hybrid DFT (HSE06) gives a Co-for-vanadium substitution (12-fold site) in tetragonal V<sub>5</sub>Se<sub>4</sub> (I4/m) (substituted fraction x = 1/15) a substitutional energy of 2.35 eV.
DFT (PBEsol) predicts that N substituting for O (site 1 of 2) in Nb4O5 (P42/nmc) (1 in 20) has a density of states N(E) averaged over approximately E<sub>F</sub> ± 0.4 eV of 0.341 states/eV per atom.
DFT (PBEsol) predicts that orthorhombic RhLaCa<sub>2</sub>(1 1 0) (Cmcm) (d<sub>slab</sub> = 11.2 Å) has a work function φ of 2.92 eV.
DFT (PBEsol) gives the neutral Ag vacancy in orthorhombic Al<sub>3</sub>AgTi<sub>2</sub> (Amm2) (36-site supercell, all Δμ = 0 relative to the elemental phases) a ΔE<sub>f</sub> of 1.88 eV.
DFT (PBEsol) predicts that a neutral Sc vacancy (next to 5 Cl and 1 Ni) in Sc7NiCl12 (R-3) (40-atom cell) has a net μ<sub>spin</sub> per cell of 1 μB and a maximum local spin moment of 0.209 μB.
hybrid DFT (HSE06) gives an Au-for-Si substitution in trigonal Mg<sub>2</sub>SiO<sub>4</sub> (magnesium orthosilicate) (P-3m1) (substituted fraction x = 1/6) a calculated E<sub>gap</sub> (HOMO-LUMO) of 2.720 eV, a net μ<sub>spin</sub> per cell of 1 μB and a maximum local spin moment of 0.628 μB.
PBEsol+DMFT gives trigonal Al<sub>2</sub>Fe<sub>7</sub> (P-3m1) a largest long-lived d-shell local moment in the paramagnetic state of 2.212 μB and a maximum equal-time d-shell moment of 2.535 μB.
DFT (r2SCAN) gives monoclinic Mo<sub>2</sub>Y<sub>2</sub>Ge<sub>2</sub>C(1 0 0) (C2/m) (d<sub>slab</sub> = 9.2 Å) a surface energy γ of 2.36 J m⁻².